First-principles data

Within rev-vdW-DF2, Mo4F20(s) (molecular solid, space group: C2/m, formula units per primitive cell: 1) (remark: the crystal's vibrations may need more k-points) is found to have a lowest optical phonon wavenumber at Γ of 38 cm-1.